Computed values

DFT-r2SCAN predicts that silicon incorporated on the arsenic sublattice in La4SnAsS2 (P2/m) (on 1 of 4 sublattice sites) has a ΔE_sub of 2.26 eV.

r2SCAN-L predicts that cadmium incorporated on the silver sublattice in CaAg2Se2 (P-3m1) (on 1 of 12 sublattice sites) (remark: doubtful: it includes the strain energy of another functional's geometry) has a ΔE_sub of 0.54 eV.

r2SCAN+D3(BJ)-ATM gives antimony incorporated on the tellurium sublattice (site 1 of 5) in ordered Mg0.4Cd0.4Zn0.2Te (Cm) (on 1 of 15 sublattice sites) a ΔE_sub of 2.41 eV.

PET-OMat-S (machine-learned potential) gives arsenic incorporated on the sulfur sublattice (site 1 of 3) in wurtzite-stannite copper zinc germanium sulfide (on 1 of 16 sublattice sites) a ΔE_sub of 1.32 eV.